Calculations on the pre-reactive complex for the oxidative addition reaction Ru(CH₂CHCH₂)₂ + H₂O → RuH(CH₂CHCH₂)₂(OH) in the gas phase (spin multiplicity 1) with ωB97M-V//ωB97X-D3(BJ) (remark: not checked against measurements) yield an enthalpy change from the free reactants at 298 K of -57.9 kJ mol⁻¹.

With DD-RSH-CAM, we obtain for Te on As's site in InAl3As4 [P-43m] (an ordered alloy) a d_min(Te–Al), q = -1 of 2.66 Å and a Te dopant offset from the lattice site at q = -1 of 0.33 Å.

Calculations on C on O's site next to S on O's site in alpha-quartz SiO2 [P3221] (charge +1, spin 1/2, about C1 symmetry, nucleus: O with 2 Si at 1.61 to 1.62 Å, 2.69 Å from the atom with the most spin) with HSE06 hybrid DFT yield a PAW-sphere p spin population of the atom of 0.021 electrons.

With r²SCAN+rVV10, we obtain for one germanium atom adsorbed on a 1T-phase SnS₂ monolayer (remark: may depend on the cell and k-mesh) a d_min(adatom–S) at the saddle point of the lowest-energy hopping path of 2.37 Å, a saddle-point height over the outermost atom of the clean surface, lowest-energy hopping path of 1.50 Å, a net atomic charge from Bader analysis at the saddle of the easiest hop of 0.80 e and a magnitude of the adatom's Hirshfeld magnetic moment (spin only) at the easiest hop's transition state of 0.26 μ_B.

With RPBE at r²SCAN's lattice, we obtain for a H interstitial adjacent to Zr replacing Hf in hafnium oxide [Pca2₁, #29] (charge state +1, C1 symmetry) a H-O bond distance at the defect site of 0.980 Å and a H···A distance (A = nearest acceptor faced by the defect H, here O) of 1.953 Å.

Calculations on a short-circuited ZrB₂(0001)/Al₀.₇₅Y₀.₂₅N(0001)/ZrB₂(0001) capacitor with a wurtzite film and B-terminated electrodes (8-cation-plane alloy film, zigzag-chain minority-cation order, AlB₂-type ZrB₂ strained to match, abrupt contacts, single-domain state) with r²SCAN+rVV10 (remark: this method missed its lab check; the electrode is strained by up to 5.6%; includes any change in the interface's bonding) yield an electron barrier change ΔΦ_n upon polarization switching (away from the electrode minus toward it) of -1.05 eV and an effective screening length λ_eff of -0.038 Å.

With ωB97M-V/C-PCM//B3LYP-D4 with no outer waters and a literature proton hydration energy, we obtain for H⁺ release from aqueous [Ba(C₆H₅O₂)(H₂O)₈]⁺ yielding dissolved [Ba(C₆H₄O₂)(H₂O)₆] plus 2 H₂O (ligand, in any protonation state: catecholate) (remark: the same calculation in ωB97M-V/SMD missed its lab check) an acidity constant pK_a at 25 °C of 11.7.

With r²SCAN+rVV10, we obtain for a single Sb adatom on Si(111), with one Cl on each top Si atom a d_min(adatom–Cl) at the saddle point of the lowest-energy hopping path of 3.79 Å, a saddle-point height over the outermost atom of the clean surface, lowest-energy hopping path of 3.26 Å, a net atomic charge from Bader analysis at the saddle of the easiest hop of 0.04 e and a magnitude of the adatom's Hirshfeld magnetic moment (spin only) at the easiest hop's transition state of 2.88 μ_B.

Calculations on interstitial N transport along the Σ3 (112)[11̄0] symmetric tilt grain boundary of CsCl-prototype RuAl with r2SCAN meta-GGA (remark: not checked against measurements) yield an E_seg relative to the same defect in bulk RuAl (negative = bound) of -1.01 eV.

Calculations on one impact of a neutral 15 eV Ar atom on initially bare Cu(111), after adding 9.1 Cl per nm² (incident along the normal, aimed at a point 0.1 Å from the middle of the widest gap between the top atoms, on a line that passes 0.09 Å from Cu 0.5 Å below the top and 1.39 Å from Cu 2.5 Å below the top, slab at 0 K, depths below the host's highest atom, negative above it) with r²SCAN molecular dynamics (remark: one trajectory, not a mean) yield an E_k(slab) after 79.6 fs of 6.02 eV, an E_k(slab) after 98.3 fs of 6.40 eV, an E_k(slab) after 116.6 fs of 5.38 eV, an E_k(slab) after 134.8 fs of 4.34 eV and an E_k(slab) after 175 fs of 3.88 eV.

Calculations on an O atom (bonded to 3 In and 1 Zn; 3.47 Å from the defect) at an O vacancy (charge +2; the missing O was bonded to 1 In and 2 Ga; nearest metals In at 1.9 Å, Ga at 2.2 Å, Ga at 2.7 Å, Ga at 3.4 Å and Ga at 3.5 Å) in amorphous In-Ga-Zn-O (In:Ga:Zn = 3:2:1) with r2SCAN meta-GGA (remark: such values missed their lab check; a learned potential made the glass; includes a lasting rearrangement of the glass) yield a ¹⁷O C_Q of 2.10 MHz and an asymmetry parameter η of the electric field gradient tensor of 0.43.

Calculations on F replacing O adjacent to Ag replacing Zn in wurtzite zinc oxide (charge-state-specific ground-state geometry) with DD-r²SCAN (remark: not checked against measurements) yield a V_rel (q = 0) of 10.4 Å³, a dE_f/dε for biaxial strain in the (001) plane, tension positive, q = 0 of -102 meV/%, a rate of change of the formation energy with uniaxial-stress tensile strain along [100], q = 0, lowest value over orientations of -29 meV/% and a rate of change of the formation energy with uniaxial-stress tensile strain along [100], q = 0, highest value over orientations of -27 meV/%.

With binary-encounter-Bethe (BEB) theory on G0W0 levels//ωB97X-D3(BJ), we obtain for gaseous MoClBr2 (name: dibromochloromolybdenum) (remark: not checked against measurements) a σ_max (total electron-impact ionization) of 17.0 Å² and an electron energy at the ionization cross section maximum of 64 eV.

With r²SCAN+rVV10, we obtain for one HF molecule on free-standing graphene with a four-atom hole (one C and its three neighbours) (remark: r2SCAN+rVV10 missed its lab check on the few such cases measured) an E_TS − E_sheet − E_gas for permeation of 1.83 eV and a physical adsorption energy (negative = energetically favorable) of -0.216 eV.

With DFT (PBEsol), we obtain for the band of the Al-O stretch of OH bonded to two Al (mixed with the Al-O stretch of OH bonded to two Al and Ti; the lower in wavenumber of 2 such; one mode per cell) at the reacting site after the step O-SiMe3* + TiCl4 → O-TiCl3* + SiMe3Cl (earlier: SiMe3(NMe2) binds at O-H and loses NMe2 as HNMe2) on (0001)-oriented α-Al₂O₃ with a hydroxylated surface (15.3 bridging OH sites/nm²) (1.4 nm² per periodic cell) (remark: not checked against measurements; the product may have lower forms; less sure, as it couples to atoms that were held) a surface-normal component of the infrared intensity per cell of 14 km/mol.

Calculations on a Ga atom (neighbours O at 1.88, 1.93, 1.93 and 1.94 Å; H at 1.68 Å; nearest metal Ga at 3.05 Å; 1.68 Å from the defect) at an O vacancy holding one H (charge -1; as H on metal; the missing O was bonded to 1 In, 2 Ga and 1 Zn; nearest metals Zn at 1.9 Å, Ga at 1.9 Å, In at 2.5 Å, Ga at 2.9 Å and Ga at 3.1 Å) in glassy InGaZnO₄ with LAK ΔSCF on r²SCAN geometries (remark: not checked against measurements; a learned potential made the glass; it may ionize in a larger cell; metals trap two of the electrons, and in HSE06 such forms are almost never as stable as charge +1; includes a lasting rearrangement of the glass; without the cell's charged background, about 0.2 eV higher per unit of positive charge) yield a gallium 2p core-level binding energy minus its mean value in the film without defects of 0.10 eV.

With r2SCAN meta-GGA, we obtain for an O atom (bonded to 1 Ga and 3 Zn; 3.36 Å from the defect) at interstitial H (charge -1; as H on metal; nearest metals Zn at 1.6 Å, Zn at 1.7 Å, Zn at 2.8 Å, Zn at 2.8 Å and Ga at 2.9 Å) in amorphous In-Ga-Zn-O (In:Ga:Zn = 1:3:6) (remark: such values missed their lab check; a learned potential made the glass; usually not the lowest form at this charge; includes a lasting rearrangement of the glass) a ¹⁷O C_Q of 1.87 MHz and an asymmetry parameter η of the electric field gradient tensor of 0.78.

Calculations on the reaction Al* + 3 F* + H2O(g) → AlF2(OH)(g) + HF(g) at the added Al atom (originally bonded to 5 F) on α-AlF3(01-12) with one added AlF3 unit (1.92 nm² cell) with HSE06-D3(BJ)//r²SCAN+rVV10 (remark: r2SCAN+rVV10 missed its lab check on which materials etch) yield an overall energy of reaction per atom etched of 3.62 eV.

With RPBE//rev-vdW-DF2, we obtain for the reaction 3 Al(CH3CH(CH2)CH3)3(g) + Ni(CH2CHCH2)Cp(g) → NiAl(s) + Al(CH3CH(CH2)CH3)2Cp(g) + Al(CH3CH(CH2)CH3)2(CH2CHCH2)(g) + 5 CH3C(CH2)CH3(g) + 5/2 H2(g) (remark: this method missed its lab check, putting depositions too far uphill) a ΔE_elec of reaction of 0.51 eV, a Gibbs reaction energy at 200 °C, all gases at 1 bar each of -4.07 eV, a Gibbs reaction energy at 300 °C, all gases at 1 bar each of -4.88 eV and a Gibbs reaction energy at 400 °C, all gases at 1 bar each of -5.70 eV.

Calculations on vacancy-mediated migration of Fe in ditungsten carbide [P3̄1m, #162] (W-site substitutional–vacancy pair, vacancy also on the W site) with RPBE on r²SCAN geometries (remark: the same calculation in r2SCAN missed its lab check) yield an activation energy of diffusion at a fixed vacancy concentration of 2.42 eV.

With B3LYP-D4/C-PCM, we obtain for the aqueous cleavage of the Si-O bond of Si(OH)3-OAs(OH)2 (a cluster model of arsenic-doped oxide) by HF with HCl (reactants plus 3 explicit H2O, preformed etchant complex conc. 1 M, associative mechanism) (remark: this method missed its lab check) a rise in G at 25 °C evaluated between the same two points as the ωB97M-V barrier of 36.3 kJ mol⁻¹.

With r²SCAN+rVV10, we obtain for a shorted capacitor of polar (Pca21) ZrO2 (111) between V(111) electrodes (6 cation planes thick, bcc V strained to fit the film, abrupt single-domain model, polarization counted from cubic fluorite) (remark: not checked against measurements; an electrode reconstructed) a P_⊥ (E = 0, mid-film structure, vs. cubic fluorite) of 33.4 μC/cm2, a mid-film electric displacement of 33.9 μC/cm2 and a mid-film strain along the film normal, referenced to bulk with identical in-plane lattice constants of 0.2 %.

Calculations on the reaction Co(Me-amd)2* → Co(CH3NC(CH2)NCH3)(Me-amd)* + H* on Si-terminated CoSi2(111) precovered with 2.7 N(CH3)2 per nm² (1.49 nm² cell, Me-amd: N,N'-dimethylacetamidinate) with RPBE//rev-vdW-DF2 yield a TS energy vs. gas-phase reactant of 1.56 eV and a change in transition-state energy from the clean surface, with both energies relative to the gas of 2.29 eV.

With RPBE//rev-vdW-DF2, we obtain for the reaction Rh(CH2CHCHCH2)(Cp)* → Rh(cyclo[CCHCHCHCH])(CH2CHCHCH2)* + H* on Rh(211) precovered with 11.2 H per nm² (slab cell with a surface area of 1.78 nm²) (remark: it binds differently on the clean surface) a change in transition-state energy from the clean surface, with both energies relative to the gas of 1.23 eV.